Compound & Theory & Remark & Refractive index at 1550 nm \\
\hline
amorphous Ge50Te36S14 & r2SCAN with HSE06's shift & a learned potential made the glass & 4.440 \\